## Zn5Se4Te in R3m
Stillinger-Weber (force field) results
bulk modulus: 74 GPa

## ordered Cd$_{0.5}$Hg$_{0.5}$Se in #115
WC results
bulk modulus: 54 GPa

## Nb$_{2}$TaHf$_{2}$CN$_{4}$ in #8
PET-OMat-S (machine-learned potential) results
bulk modulus: 263 GPa

## Ta$_{3}$W$_{3}$B$_{2}$P$_{2}$ in #38
PET-OMAD-S (machine-learned potential) results
bulk modulus: 261 GPa

## In$_{3}$PSb$_{2}$ in #156
PBEsol results
bulk modulus: 48 GPa

## W2MoS5Se in Cm
PET-OMat-S+D3(BJ) (machine-learned potential) results
bulk modulus: 56 GPa

## Ta$_{2}$AgLiO$_{6}$ in #155
PBE results
bulk modulus: 147 GPa

## Zr3SSe5 in Cm
PET-OMAD-S+D3(BJ) (machine-learned potential) results
bulk modulus: 44 GPa

## Pb$_{2}$Si$_{2}$Ge$_{3}$C in #42
MACE-MPA-0 (machine-learned potential) results
bulk modulus: 51 GPa

## Mo$_{5}$W$_{2}$ in #12
PET-OMAD-S (machine-learned potential) results
bulk modulus: 270 GPa

## In2AlGaSb4 in Pm
PBEsol results
bulk modulus: 47 GPa

## Fe2PtNi in P4/mmm
PBEsol results
bulk modulus: 217 GPa

## HfWTe8 in P422
PBEsol results
bulk modulus: 39 GPa

## SnMg$_{2}$SiN$_{4}$ in #82
PET-OMat-S+D3(BJ) (machine-learned potential) results
bulk modulus: 149 GPa

## Ti$_{3}$HfN$_{4}$Cl$_{4}$ in #35
PET-OMAD-S+D3(BJ) (machine-learned potential) results
bulk modulus: 55 GPa

## In$_{4}$CuAg in #67
PBEsol results
bulk modulus: 72 GPa

## Co2SbAsSe2 in P21
PBEsol results
bulk modulus: 132 GPa

## MoWC in #156
PBEsol results
bulk modulus: 312 GPa

## ordered ZnS$_{0.8}$Se$_{0.2}$ in #160
PET-OMat-S (machine-learned potential) results
bulk modulus: 66 GPa

## Hf3Zr3C2N4 in Pm
PET-OMat-S (machine-learned potential) results
bulk modulus: 236 GPa

## LiNaCs$_{2}$SiO$_{4}$ in #1
MACE-MPA-0 (machine-learned potential) results
bulk modulus: 37 GPa

## ordered Ba$_{0.25}$Sr$_{0.75}$S in #221
PET-MAD-S 1.6 (machine-learned potential) results
bulk modulus: 51 GPa

## Rh$_{6}$YLaB$_{2}$ in #123
PBE results
bulk modulus: 174 GPa

## YFePt4 in P-6m2
SevenNet-0 (machine-learned potential) results
bulk modulus: 162 GPa

## lonsdaleite (C)
Tersoff (force field) results
bulk modulus: 446 GPa
experiment: C (diamond, Fd-3m): bulk modulus = 442 GPa (isothermal)

## ordered TiSi$_{0.5}$Ge$_{0.5}$ in #11
PET-MAD-S 1.6 (machine-learned potential) results
bulk modulus: 130 GPa

## ordered AlAs$_{0.5}$Sb$_{0.5}$ in #31
PBE results
bulk modulus: 57 GPa

## Hf$_{5}$CP$_{4}$ in #87
PET-OMat-S (machine-learned potential) results
bulk modulus: 142 GPa

## BaSrZnTeO6 in F-43m
MACE-MPA-0 (machine-learned potential) results
bulk modulus: 108 GPa

## PbSn$_{3}$Cs$_{4}$I$_{12}$ in #6
PET-OMat-S (machine-learned potential) results
bulk modulus: 9 GPa

## MoW$_{2}$S$_{3}$Se$_{3}$ in #8
MACE-MPA-0+D3(BJ) (machine-learned potential) results
bulk modulus: 66 GPa

## Te3Se5 in Pm-3m
PBE+D3 results
bulk modulus: 66 GPa